Computed values

orthorhombic NbI2Br2 (#71) (temperature: 900, carriers: holes, doping: 19) was studied in r2SCAN meta-GGA, where its AMSET peak σS² along the most favorable axis divided by σS² along the least favorable axis at equal p-type doping and 900 K equals 1.5, its figure of merit zT at 900 K and optimal hole doping, using an assumed value of κ_l equals 0.34, its hole deformation potential equals 1.0 eV and its clamped-ion permittivity ε_∞ used for AMSET transport calculations equals 6.3.